DFT results

## 3-fold V<sub>O</sub> beside both dopants in (Si, Sr) co-doped polar HfO<sub>2</sub> with Δμ(O) = −3 eV
VASP (PBEsol, Makov-Payne) results
E<sub>relax</sub> for the first trapped electron: 1.48 eV
optical trap energy of the first electron: 2.58 eV
effective U: -0.554 eV
binding energy E<sub>bind</sub>: 2.32 eV